{"compound": "TaHCl → TaH + Cl (gas phase)", "method": "PBE0-D3(BJ)//ωB97X-D3(BJ)", "remark": "not checked against measurements; includes a large, rough spin-orbit shift; a ground state's spin is unsure", "bond dissociation energy D_0 [eV]": 5.02}
{"compound": "bare W(110)", "system": "reaction HfCl4 → HfCl3* + Cl* at a full inhibitor layer of methanesulfonic acid (bound by MeSO3H → CH3SO3* + ½ H2; 6.1 per nm²), 1.48 nm² cell, gas at 10 Pa", "method": "transition-state theory on r²SCAN+rVV10", "remark": "not checked against measurements; an inhibitor lifts off the surface, over an unknown barrier; from a constrained structure, not a true saddle; includes a rearrangement of the surface; the inhibitors move aside, over an unknown barrier; with estimated vibrations", "Arrhenius activation energy of the reaction from the adsorbed state at 250 °C [eV]": 0.65, "log10 of the frequency factor for reaction of the adsorbed molecule in s⁻¹ at 250 °C": 13.1, "log10 of the first-order rate constant for reaction of the adsorbed species, in s⁻¹, at 250 °C": 6.9, "log10 of the one-way (forward) rate per site in s⁻¹ at 250 °C, with no reverse reaction": 2.6}